First-principles data

We ran evGW0@r2SCAN on Cd₂Zn₄S₅Te (P3) and found that its computed E_g is 2.96 eV.
When CrN (P6₃/mmc) (-3% [11̄00] uniaxial strain) is calculated with r2SCAN meta-GGA, the computed E_g is 0.00 eV.
We ran optB86b-vdW on VPt₅ (P4/mmm) and found that its computed E_g is 0.00 eV.
When K₂Cd (P6/mmm) is calculated with BLYP, the computed E_g is 0.00 eV.
When Pd₅Sn₂ (P4/mmm) is calculated with HSE06 hybrid DFT, the computed E_g is 0.00 eV.
We ran HSE06 hybrid DFT on AgZnGaSe₃ (Cm) (+1.5% uniaxial deformation along [010], cell otherwise fixed) and found that its computed E_g is 1.03 eV.
We ran DFT (PBEsol) on Ag₂AlGaSe₄ (I4̄) (ε_biax = +0.8% in the (001) plane) and found that its computed E_g is 0.64 eV.
We ran rVV10 on CHBr₃ (P6₃) (3 GPa) and found that its computed E_g is 3.05 eV.
When C10H22 (P-1) (at 0.5 GPa) is calculated with BEEF-vdW, the computed E_g is 7.05 eV.
We ran DFT (PBEsol) on W₃Pb (Pm3̄n) (ε_biax = +1.5% in the (111) plane) and found that its computed E_g is 0.00 eV.
We ran HSE06 hybrid DFT on Y₂Co₅As₂ (P4/mmm) (with the lattice vectors of Y₂Co₅P₂) and found that its computed E_g is 0.00 eV.
Experimentally, unstrained S (Fddd) has a band gap of 2.65 eV (298 K). We ran HSE06+D3 on S (P3₂21) (+1% [0001] uniaxial strain) and found that its computed E_g is 3.32 eV.